Relaxed structures from a DFT study of Sb on As's site at the As core of the Lomer edge dislocation in GaAs (F-43m)

They can include metastable forms and reference structures, such as a clean host or a free molecule. Learned potentials proposed many of the starting structures, and made any amorphous part.

The defect in the dipole's cell (As279Ga280Sb, charge -2), relaxed in r2SCAN:
560
Lattice="19.9079 -20.1493 -2.0116 19.9108 20.1493 1.9971 0 0 16.0337" pbc="T T T"
Ga 19.952 -17.999 -0.009
As 22.047 -16.564 -0.01
As 18.09 -16.488 -0.005
Ga 24.434 -12.291 -0.011
Ga 20.451 -12.239 -0.007
Ga 16.547 -12.141 -0.007
Ga 12.631 -11.981 -0.005
As 26.508 -10.9 -0.012
As 18.535 -10.752 -0.007
As 22.462 -10.807 -0.008
As 10.615 -10.675 -0.004
As 14.639 -10.678 -0.006
Ga 8.634 -6.675 -0.003
Ga 12.599 -6.675 -0.005
Ga 16.499 -6.562 -0.006
Ga 20.366 -6.473 -0.008
Ga 24.366 -6.465 -0.01
Ga 32.666 -6.451 -0.012
Ga 28.393 -6.447 -0.011
As 10.616 -5.363 -0.004
As 6.73 -5.223 -0.003
As 14.504 -5.224 -0.005
As 18.354 -5.035 -0.006
As 22.31 -5.023 -0.009
As 26.333 -4.978 -0.008
As 34.722 -4.978 -0.015
Sb 30.531 -4.832 -0.011
Ga 9.4 -1.238 -0.004
Ga 11.834 -1.239 -0.003
Ga 5.554 -0.82 -0.002
Ga 15.68 -0.82 -0.005
Ga 1.542 -0.736 0
Ga 19.693 -0.736 -0.007
Ga 23.736 -0.694 -0.006
Ga 37.32 -0.692 -0.016
Ga 27.785 -0.621 -0.011
Ga 33.264 -0.619 -0.011
As 19.558 -19.399 1.995
Ga 18.309 -15.079 1.998
Ga 22.26 -15.141 1.994
As 20.342 -13.658 1.998
As 24.347 -13.743 1.994
As 16.478 -13.517 1.997
Ga 18.534 -9.358 1.997
Ga 22.464 -9.361 1.997
Ga 26.496 -9.419 2
Ga 10.616 -9.332 2
Ga 14.629 -9.332 1.999
As 8.606 -8.017 2.001
As 12.625 -8.017 2
As 16.58 -7.932 1.998
As 20.474 -7.898 1.997
As 24.47 -7.929 1.994
As 28.491 -7.912 2.003
Ga 10.616 -4.03 2.001
Ga 6.844 -3.862 2.002
Ga 14.389 -3.862 1.999
Ga 18.165 -3.621 1.998
Ga 22.135 -3.59 1.996
Ga 26.232 -3.518 2.002
Ga 34.821 -3.517 1.996
As 8.793 -2.513 2.001
As 12.44 -2.514 2.001
As 5.121 -2.213 2.002
As 16.112 -2.213 1.999
As 20.05 -2.142 1.997
As 24.063 -2.116 1.999
As 36.991 -2.114 1.989
As 28.203 -1.985 2.015
As 32.85 -1.984 2.015
Ga 8.186 1.91 2.002
Ga 13.049 1.909 2
Ga 4.058 2.102 2.004
Ga 17.177 2.101 1.997
Ga 21.192 2.149 1.999
Ga 25.103 2.221 1.994
Ga 35.95 2.221 1.991
Ga 28.79 2.673 1.997
Ga 32.26 2.673 1.989
As 10.616 3.102 2.001
As 6.245 3.467 2.002
As 14.99 3.466 1.999
As 19.097 3.584 2
As 23.052 3.661 1.997
As 26.767 3.931 1.997
As 34.284 3.93 1.991
As 30.525 4.273 1.993
Ga 8.601 7.711 2
Ga 12.635 7.71 2
Ga 16.711 7.856 2
Ga 20.691 7.91 1.996
Ga 24.594 8.008 1.997
Ga 28.51 8.168 1.994
As 10.618 9.229 2
As 14.637 9.247 2.001
As 18.681 9.342 1.997
As 22.608 9.398 1.997
As 26.503 9.471 1.995
Ga 24.646 13.587 1.995
Ga 16.78 13.684 1.999
Ga 20.779 13.676 1.997
As 18.836 15.127 1.998
As 22.791 15.114 1.996
Ga 30.528 -3.26 2.12
Ga 19.952 -17.999 4
As 22.047 -16.564 3.998
As 18.091 -16.488 4.002
Ga 24.432 -12.293 4.001
Ga 20.451 -12.239 4.002
Ga 16.548 -12.141 4.001
Ga 12.632 -11.98 4.003
As 26.506 -10.902 4.003
As 18.535 -10.752 4.002
As 22.462 -10.806 4.002
As 10.615 -10.674 4.005
As 14.639 -10.677 4.003
Ga 8.632 -6.675 4.006
Ga 12.6 -6.674 4.004
Ga 16.502 -6.562 4.003
Ga 20.377 -6.472 4.001
Ga 24.392 -6.467 3.998
Ga 28.485 -6.396 3.999
Ga 32.57 -6.396 3.999
As 10.615 -5.363 4.005
As 6.727 -5.223 4.006
As 14.506 -5.224 4.003
As 18.36 -5.036 4.002
As 22.326 -5.025 3.999
As 26.369 -4.98 4.004
As 34.685 -4.979 3.996
As 30.527 -4.88 4.026
Ga 9.4 -1.238 4.005
Ga 11.834 -1.239 4.005
Ga 5.554 -0.821 4.007
Ga 15.68 -0.821 4.003
Ga 1.542 -0.737 4.009
Ga 19.692 -0.737 4.002
Ga 23.731 -0.696 4.004
Ga 37.324 -0.694 3.993
Ga 27.774 -0.604 4.011
Ga 33.278 -0.602 4.012
As 7.752 0.529 4.006
As 13.482 0.528 4.004
As 3.681 0.698 4.008
As 17.553 0.698 4.001
As 21.586 0.749 4.003
As 25.598 0.847 4.003
As 35.456 0.848 4.001
As 29.279 1.34 4.004
As 31.772 1.34 3.998
Ga 10.617 4.628 4.005
Ga 6.406 4.909 4.007
Ga 14.829 4.909 4.004
Ga 18.883 5.006 4.005
Ga 22.833 5.07 4
Ga 26.677 5.303 4.001
Ga 34.374 5.303 3.995
Ga 30.526 5.571 3.998
As 8.585 6.207 4.005
As 12.65 6.207 4.005
As 16.797 6.405 4.005
As 20.801 6.492 4.001
As 24.662 6.633 4.001
As 28.516 6.835 3.999
As 32.536 6.835 3.997
Ga 10.618 10.738 4.001
Ga 14.649 10.728 4.013
Ga 18.68 10.787 4.002
Ga 22.609 10.791 4.001
Ga 26.514 10.816 3.999
As 12.655 12.236 4.016
As 16.674 12.219 4.003
As 24.563 12.218 3.999
As 20.669 12.251 4.001
Ga 22.98 16.528 4.001
Ga 19.01 16.559 4.004
As 21.095 18.008 4.002
As 19.556 -19.399 6.003
Ga 18.307 -15.08 6.006
Ga 22.26 -15.143 6.003
As 20.34 -13.66 6.006
As 24.346 -13.744 6.004
As 16.479 -13.516 6.006
Ga 18.536 -9.357 6.005
Ga 22.467 -9.36 6.005
Ga 26.507 -9.406 6.003
Ga 10.616 -9.332 6.009
Ga 14.629 -9.332 6.007
As 8.606 -8.017 6.01
As 12.625 -8.016 6.008
As 16.581 -7.932 6.007
As 20.477 -7.898 6.005
As 24.475 -7.928 6.004
As 28.508 -7.891 6.004
Ga 10.616 -4.03 6.009
Ga 6.844 -3.862 6.01
Ga 14.39 -3.862 6.008
Ga 18.166 -3.622 6.006
Ga 22.137 -3.592 6.004
Ga 26.234 -3.515 6.006
Ga 34.819 -3.513 5.999
Ga 30.527 -3.366 6.007
As 8.792 -2.513 6.009
As 12.441 -2.515 6.009
As 5.12 -2.213 6.011
As 16.113 -2.214 6.007
As 20.051 -2.143 6.005
As 24.063 -2.117 6.007
As 36.991 -2.115 5.997
As 28.215 -2.006 6.003
As 32.836 -2.006 6.003
Ga 8.186 1.909 6.01
Ga 13.049 1.909 6.008
Ga 4.058 2.101 6.012
Ga 17.177 2.101 6.006
Ga 21.192 2.148 6.008
Ga 25.103 2.223 6.007
Ga 35.95 2.223 6.005
Ga 28.791 2.676 6.008
Ga 32.26 2.676 6.002
As 10.616 3.101 6.009
As 6.245 3.466 6.011
As 14.99 3.466 6.007
As 19.097 3.583 6.009
As 23.051 3.661 6.004
As 26.767 3.933 6.005
As 34.284 3.932 6
As 30.526 4.276 6.004
Ga 8.603 7.713 6.01
Ga 12.633 7.712 6.01
Ga 16.712 7.855 6.012
Ga 20.692 7.91 6.006
Ga 24.594 8.009 6.005
Ga 28.51 8.169 6.002
As 10.618 9.235 6.009
As 14.638 9.245 6.016
As 18.681 9.342 6.007
As 22.607 9.398 6.006
As 26.503 9.471 6.003
Ga 24.641 13.588 6.004
Ga 16.753 13.683 6.007
Ga 20.767 13.677 6.006
As 18.818 15.125 6.007
As 22.784 15.114 6.004
Ga 19.951 -18 8.007
As 22.046 -16.565 8.007
As 18.091 -16.489 8.011
Ga 24.435 -12.29 8.006
Ga 20.452 -12.239 8.01
Ga 16.548 -12.14 8.01
Ga 12.632 -11.979 8.013
As 26.511 -10.898 8.005
As 18.535 -10.751 8.01
As 22.463 -10.806 8.009
As 10.615 -10.674 8.013
As 14.639 -10.677 8.012
Ga 8.632 -6.675 8.014
Ga 12.6 -6.674 8.012
Ga 16.503 -6.562 8.011
Ga 20.378 -6.472 8.009
Ga 24.394 -6.465 8.007
Ga 28.488 -6.387 8.006
Ga 32.565 -6.389 8.005
As 10.615 -5.363 8.013
As 6.726 -5.224 8.014
As 14.506 -5.224 8.012
As 18.36 -5.036 8.011
As 22.327 -5.025 8.008
As 26.369 -4.976 8.01
As 34.683 -4.976 8.002
As 30.527 -4.864 8.006
Ga 9.4 -1.238 8.013
Ga 11.834 -1.239 8.013
Ga 5.553 -0.821 8.015
Ga 15.68 -0.821 8.011
Ga 1.541 -0.737 8.017
Ga 19.693 -0.737 8.009
Ga 23.735 -0.694 8.011
Ga 37.32 -0.692 8.001
Ga 27.786 -0.624 8.006
Ga 33.264 -0.622 8.006
As 7.752 0.528 8.014
As 13.482 0.528 8.012
As 3.681 0.698 8.017
As 17.553 0.698 8.009
As 21.588 0.748 8.011
As 25.605 0.845 8.007
As 35.449 0.845 8.005
As 29.279 1.334 8.009
As 31.77 1.334 8.003
Ga 10.617 4.628 8.013
Ga 6.406 4.909 8.015
Ga 14.829 4.908 8.012
Ga 18.884 5.005 8.013
Ga 22.835 5.068 8.009
Ga 26.678 5.304 8.009
Ga 34.374 5.304 8.004
Ga 30.526 5.576 8.006
As 8.585 6.207 8.014
As 12.65 6.206 8.013
As 16.798 6.403 8.015
As 20.802 6.489 8.009
As 24.663 6.633 8.01
As 28.515 6.837 8.007
As 32.537 6.838 8.005
Ga 10.618 10.743 8.014
Ga 14.638 10.742 8.017
Ga 18.676 10.789 8.01
Ga 22.607 10.792 8.01
Ga 26.513 10.817 8.008
As 16.669 12.222 8.012
As 24.562 12.218 8.008
As 12.637 12.256 8.015
As 20.666 12.252 8.01
Ga 22.978 16.528 8.009
Ga 19.007 16.558 8.011
As 21.093 18.007 8.01
As 19.557 -19.399 10.012
Ga 18.308 -15.079 10.014
Ga 22.26 -15.142 10.01
As 20.341 -13.658 10.014
As 24.346 -13.744 10.009
As 16.478 -13.517 10.014
Ga 18.536 -9.358 10.014
Ga 22.467 -9.361 10.013
Ga 26.506 -9.406 10.006
Ga 10.616 -9.332 10.018
Ga 14.629 -9.332 10.016
As 8.606 -8.017 10.018
As 12.625 -8.016 10.017
As 16.581 -7.932 10.015
As 20.477 -7.898 10.014
As 24.475 -7.928 10.011
As 28.508 -7.892 10.007
Ga 10.616 -4.03 10.017
Ga 6.844 -3.862 10.018
Ga 14.39 -3.862 10.016
Ga 18.166 -3.622 10.015
Ga 22.137 -3.592 10.012
Ga 26.234 -3.515 10.013
Ga 34.819 -3.513 10.006
Ga 30.526 -3.366 10.004
As 8.792 -2.513 10.017
As 12.441 -2.515 10.017
As 5.12 -2.213 10.019
As 16.113 -2.214 10.015
As 20.051 -2.143 10.013
As 24.063 -2.117 10.015
As 36.991 -2.115 10.004
As 28.215 -2.006 10.009
As 32.836 -2.005 10.009
Ga 8.186 1.909 10.018
Ga 13.049 1.908 10.016
Ga 4.058 2.101 10.02
Ga 17.177 2.101 10.014
Ga 21.192 2.148 10.015
Ga 25.103 2.222 10.008
Ga 35.95 2.223 10.004
Ga 28.791 2.676 10.011
Ga 32.259 2.675 10.004
As 10.616 3.102 10.017
As 6.245 3.466 10.019
As 14.99 3.466 10.016
As 19.098 3.582 10.017
As 23.052 3.66 10.013
As 26.767 3.932 10.012
As 34.284 3.932 10.007
As 30.526 4.275 10.008
Ga 8.604 7.713 10.017
Ga 12.633 7.712 10.017
Ga 16.709 7.857 10.017
Ga 20.69 7.911 10.013
Ga 24.593 8.009 10.014
Ga 28.51 8.17 10.012
As 10.618 9.234 10.017
As 14.634 9.249 10.018
As 18.679 9.343 10.014
As 22.607 9.398 10.014
As 26.502 9.472 10.012
Ga 24.64 13.588 10.012
Ga 16.75 13.685 10.016
Ga 20.766 13.677 10.014
As 18.817 15.125 10.015
As 22.783 15.113 10.013
Ga 19.951 -17.999 12.016
As 22.047 -16.564 12.015
As 18.09 -16.489 12.017
Ga 24.432 -12.293 12.012
Ga 20.451 -12.24 12.018
Ga 16.548 -12.141 12.018
Ga 12.632 -11.981 12.021
As 26.506 -10.902 12.007
As 18.534 -10.752 12.018
As 22.462 -10.807 12.017
As 10.615 -10.675 12.021
As 14.639 -10.678 12.02
Ga 8.632 -6.675 12.023
Ga 12.6 -6.674 12.021
Ga 16.502 -6.562 12.02
Ga 20.377 -6.472 12.018
Ga 24.392 -6.467 12.016
Ga 28.485 -6.395 12.012
Ga 32.57 -6.396 12.012
As 10.616 -5.363 12.022
As 6.727 -5.223 12.022
As 14.506 -5.224 12.02
As 18.36 -5.036 12.019
As 22.326 -5.025 12.016
As 26.369 -4.98 12.015
As 34.685 -4.979 12.007
As 30.527 -4.88 11.985
Ga 9.4 -1.238 12.021
Ga 11.834 -1.239 12.021
Ga 5.554 -0.821 12.023
Ga 15.68 -0.821 12.019
Ga 1.542 -0.737 12.025
Ga 19.692 -0.737 12.017
Ga 23.731 -0.696 12.018
Ga 37.324 -0.695 12.008
Ga 27.774 -0.605 12.001
Ga 33.278 -0.602 12
As 7.752 0.528 12.022
As 13.482 0.528 12.021
As 3.681 0.698 12.025
As 17.553 0.698 12.018
As 21.586 0.748 12.02
As 25.599 0.847 12.011
As 35.456 0.848 12.008
As 29.279 1.34 12.015
As 31.772 1.34 12.008
Ga 10.617 4.628 12.021
Ga 6.407 4.909 12.023
Ga 14.829 4.908 12.02
Ga 18.884 5.005 12.02
Ga 22.833 5.07 12.016
Ga 26.677 5.303 12.017
Ga 34.374 5.303 12.011
Ga 30.526 5.571 12.014
As 8.585 6.207 12.021
As 12.65 6.207 12.021
As 16.798 6.403 12.02
As 20.801 6.491 12.017
As 24.663 6.632 12.018
As 28.516 6.835 12.015
As 32.536 6.835 12.014
Ga 10.619 10.743 12.021
Ga 14.638 10.742 12.02
Ga 18.677 10.788 12.018
Ga 22.607 10.792 12.018
Ga 26.513 10.817 12.016
As 16.669 12.221 12.019
As 24.562 12.218 12.017
As 12.637 12.257 12.019
As 20.666 12.252 12.019
Ga 22.978 16.528 12.017
Ga 19.007 16.558 12.019
As 21.093 18.007 12.018
Ga 30.528 -3.261 13.891
As 19.556 -19.399 14.02
Ga 18.307 -15.081 14.023
Ga 22.26 -15.142 14.019
As 20.34 -13.66 14.022
As 24.347 -13.743 14.018
As 16.478 -13.517 14.022
Ga 18.534 -9.358 14.022
Ga 22.464 -9.361 14.021
Ga 26.496 -9.419 14.01
Ga 10.616 -9.333 14.025
Ga 14.629 -9.333 14.024
As 8.606 -8.017 14.027
As 12.625 -8.017 14.025
As 16.58 -7.932 14.024
As 20.474 -7.898 14.022
As 24.47 -7.929 14.02
As 28.491 -7.911 14.008
Ga 10.616 -4.03 14.026
Ga 6.844 -3.862 14.026
Ga 14.389 -3.862 14.024
Ga 18.165 -3.621 14.023
Ga 22.135 -3.591 14.019
Ga 26.231 -3.517 14.016
Ga 34.821 -3.517 14.009
As 8.793 -2.513 14.025
As 12.44 -2.514 14.026
As 5.121 -2.212 14.027
As 16.112 -2.213 14.024
As 20.05 -2.142 14.022
As 24.062 -2.116 14.023
As 36.991 -2.114 14.013
As 28.203 -1.985 13.997
As 32.849 -1.984 13.996
Ga 8.186 1.909 14.027
Ga 13.049 1.908 14.025
Ga 4.058 2.101 14.029
Ga 17.177 2.101 14.022
Ga 21.193 2.148 14.024
Ga 25.103 2.221 14.021
Ga 35.95 2.221 14.018
Ga 28.791 2.673 14.022
Ga 32.26 2.673 14.016
As 10.616 3.101 14.026
As 6.245 3.466 14.027
As 14.99 3.466 14.024
As 19.097 3.583 14.025
As 23.052 3.661 14.019
As 26.767 3.931 14.02
As 34.284 3.93 14.015
As 30.525 4.272 14.018
Ga 8.603 7.712 14.025
Ga 12.633 7.712 14.025
Ga 16.712 7.855 14.022
Ga 20.692 7.91 14.022
Ga 24.594 8.008 14.022
Ga 28.511 8.168 14.019
As 10.618 9.235 14.025
As 14.638 9.245 14.02
As 18.681 9.342 14.022
As 22.608 9.398 14.022
As 26.503 9.471 14.02
Ga 24.641 13.588 14.021
Ga 16.753 13.683 14.025
Ga 20.767 13.677 14.023
As 18.818 15.125 14.024
As 22.784 15.114 14.021
As 7.752 0.529 16.031
As 13.482 0.528 16.029
As 3.681 0.699 16.033
As 17.553 0.699 16.026
As 21.588 0.748 16.029
As 25.605 0.847 16.024
As 35.45 0.847 16.021
As 29.28 1.335 16.026
As 31.769 1.335 16.019
Ga 10.617 4.628 16.029
Ga 6.406 4.909 16.031
Ga 14.829 4.908 16.028
Ga 18.884 5.006 16.029
Ga 22.835 5.068 16.025
Ga 26.678 5.302 16.026
Ga 34.374 5.301 16.02
Ga 30.526 5.571 16.023
As 8.584 6.207 16.03
As 12.65 6.207 16.029
As 16.797 6.405 16.029
As 20.802 6.49 16.026
As 24.663 6.632 16.026
As 28.516 6.834 16.024
As 32.536 6.835 16.022
Ga 10.619 10.738 16.033
Ga 14.649 10.728 16.023
Ga 18.68 10.788 16.026
Ga 22.609 10.791 16.026
Ga 26.514 10.816 16.024
As 12.655 12.236 16.019
As 16.674 12.22 16.028
As 24.563 12.218 16.025
As 20.669 12.251 16.027
Ga 22.98 16.528 16.025
Ga 19.01 16.56 16.027
As 21.095 18.008 16.027
